First-principles data

the ordered SnSe₀.₅S₀.₅(010) surface in Pmn2₁ was studied in r²SCAN, where its surface formation energy equals 0.13 J/m2.
Within r2SCAN+rVV10, the Sn₃AsTe₂(0001) surface in P3̄m1 is found to have a surface formation energy of 0.41 J/m2.
Within r²SCAN, the CaLa₂CeN₄(101) surface in C2/m is found to have a surface formation energy of 0.67 J/m2.
Within r2SCAN+rVV10, the BaGa₄(100) surface in I4/mmm is found to have a surface formation energy of 0.92 J/m2.
the TiWRe₂(011̄8) surface in R3̄m was studied in GGA-PBEsol, where its surface formation energy equals 3.45 J/m2.
Within GGA-PBEsol, the Li₁₂MgZn₁₂In₄Ge₁₆(100) surface in I4̄3m is found to have a surface formation energy of 0.54 J/m2.
The (010) surface of Ca2ReC2 in Pnma was studied in GGA-PBEsol, where its surface formation energy equals 1.10 J/m2.
Within r2SCAN+U, a (100)-oriented surface of CuReO₄ (copper(I) perrhenate) in I4̄ is found to have a surface formation energy of 0.15 J/m2.
the Te₇Se₂(010) surface in P2/c was studied in r²SCAN, where its surface formation energy equals 0.07 J/m2.
Within r²SCAN, the Th3P4-type titanium(IV) nitride(411) surface in I4̄3d (remark: may be polar) is found to have a surface formation energy of 1.74 J/m2.
the ordered ZnI₁.₅Cl₁.₅(001) surface in C2 was studied in r²SCAN (remark: may be polar), where its surface formation energy equals 0.30 J/m2.
Within r²SCAN, the (100) surface of HgGaAlSiAs4 in I-4 is found to have a surface formation energy of 0.68 J/m2.
Within r2SCAN+rVV10, the ordered BeSe₀.₂₅S₀.₇₅(211) surface in P4̄3m is found to have a surface formation energy of 1.19 J/m2.
Within r²SCAN, the LaMg₃Sb₅Se₆S₆(111̄) surface in Cm is found to have a surface formation energy of 0.26 J/m2.
the V₅Mn₇Fe₄(110) surface in P4̄3m was studied in r²SCAN, where its surface formation energy equals 2.03 J/m2.
Within r²SCAN, the WRe(211) surface in P4/nmm is found to have a surface formation energy of 3.60 J/m2.